Compound & Symmetry & System & Theory & Remark & Result & experimental value \\
\hline
ordered Hf$_{0.5}$Ti$_{0.5}$N & P-6m2 & -2% biaxial strain parallel to (11-20) & PBE & - & density of states within about 0.2 eV of the Fermi level 0.232 states/eV per atom & - \\
FeAl & Pm-3m & - & PW91 & - & density of states within about 0.2 eV of the Fermi level 1.116 states/eV per atom; mean Fermi velocity 3.096 10⁵ m/s; spin polarisation near the Fermi level -72.64 %; shear modulus (Hill average) 100.1 GPa; Young's modulus (Hill average) 252.8 GPa; elastic constant C11 260.2 GPa & Young's modulus 261 GPa (B2) \\
Ta$_{4}$ZrC$_{5}$ & R-3m & - & rSCAN & - & density of states within about 0.2 eV of the Fermi level 0.268 states/eV per atom & - \\
NiIrSi$_{4}$ & R-3m & - & optB86b-vdW & - & density of states within about 0.2 eV of the Fermi level 0.223 states/eV per atom & - \\
VWN2 & R-3m & - & PBEsol & doubtful & density of states within about 0.2 eV of the Fermi level 0.752 states/eV per atom; mean Fermi velocity 3.798 10⁵ m/s & - \\
SbFeO$_{3}$ & R3c & - & PBEsol & not the ground state & density of states within about 0.2 eV of the Fermi level 0.525 states/eV per atom; spin polarisation near the Fermi level -45.60 % & - \\
Ta$_{2}$S$_{5}$ & I4/mmm & - & PBEsol & - & density of states within about 0.2 eV of the Fermi level 0.423 states/eV per atom; energy relative to the Pmm2 structure 172.8 meV/atom & - \\
AuCo$_{2}$Mn & Pmm2 & - & PBE & - & density of states within about 0.2 eV of the Fermi level 0.930 states/eV per atom; mean Fermi velocity 2.300 10⁵ m/s; spin polarisation near the Fermi level -65.61 %; largest spin moment on one atom 3.456 μB & - \\
SiIn & Pm-3m & - & PBE & - & density of states within about 0.2 eV of the Fermi level 0.514 states/eV per atom; mean Fermi velocity 12.95 10⁵ m/s; energy relative to the I-4m2 structure 70.20 meV/atom & - \\
Ni$_{3}$Pt & Cmmm & - & LDA & - & density of states within about 0.2 eV of the Fermi level 1.678 states/eV per atom; mean Fermi velocity 2.318 10⁵ m/s; spin polarisation near the Fermi level -59.00 %; largest spin moment on one atom 0.701 μB & - \\
PbMgLi$_{2}$ & Fm-3m & - & SCAN & - & density of states within about 0.2 eV of the Fermi level 0.230 states/eV per atom; mean Fermi velocity 9.136 10⁵ m/s & - \\
PdTi$_{2}$ZrSi$_{4}$ & Pm & - & rSCAN & - & density of states within about 0.2 eV of the Fermi level 0.575 states/eV per atom & - \\
CrHf$_{3}$N$_{4}$ & C2/m & - & optB86b-vdW & - & density of states within about 0.2 eV of the Fermi level 0.246 states/eV per atom; spin polarisation near the Fermi level -55.72 %; largest spin moment on one atom 0.981 μB & - \\
CuNi$_{4}$La & P-6m2 & - & LDA & - & density of states within about 0.2 eV of the Fermi level 1.022 states/eV per atom; largest spin moment on one atom 0.000 μB & - \\
MoTaB$_{2}$ & R-3m & - & vdW-DF-cx & - & density of states within about 0.2 eV of the Fermi level 0.326 states/eV per atom; mean Fermi velocity 5.254 10⁵ m/s & - \\
ordered NbSe$_{1.5}$Te$_{0.5}$ & - & 2D form, in-plane ε$_{xx}$ = ε$_{yy}$ = +3% & LDA & - & density of states within about 0.2 eV of the Fermi level 0.862 states/eV per atom & - \\
infinite-layer FeCaO$_{2}$ & P4/mmm & - & revPBE & - & density of states within about 0.2 eV of the Fermi level 0.449 states/eV per atom; mean Fermi velocity 3.519 10⁵ m/s; spin polarisation near the Fermi level -64.22 %; largest spin moment on one atom 2.671 μB & - \\
NbMoSe$_{4}$ & P-6m2 & under 2 GPa & PBEsol & - & density of states within about 0.2 eV of the Fermi level 0.445 states/eV per atom & - \\
Cd$_{3}$SnSe$_{2}$Te$_{2}$ & Pm & at the lattice parameters of SnGe$_{3}$Se$_{2}$Te$_{2}$ & LDA & - & density of states within about 0.2 eV of the Fermi level 0.205 states/eV per atom & - \\
ordered Ba$_{0.5}$Sr$_{0.5}$RuO$_{3}$ & P4/mmm & -0.5% biaxial strain parallel to (100) & PBEsol & doubtful & density of states within about 0.2 eV of the Fermi level 0.527 states/eV per atom; largest spin moment on one atom 1.137 μB & - \\
NbCrZrN$_{3}$ & Imm2 & under 16 GPa & PBEsol & - & density of states within about 0.2 eV of the Fermi level 0.439 states/eV per atom; spin polarisation near the Fermi level 3.26 %; largest spin moment on one atom 2.087 μB & - \\
W$_{2}$NbZrN$_{4}$ & Pmm2 & -0.5% biaxial strain parallel to (001) & PBE & - & density of states within about 0.2 eV of the Fermi level 0.268 states/eV per atom & - \\
NiPtSi$_{2}$ & Pmn2$_{1}$ & uniaxial ε_[010] = +1%, ε$_{⊥}$ = 0 & LAK & - & density of states within about 0.2 eV of the Fermi level 0.247 states/eV per atom & - \\
NbBiBa$_{2}$O$_{6}$ & P4/mmm & - & r²SCAN & - & density of states within about 0.2 eV of the Fermi level 0.108 states/eV per atom & - \\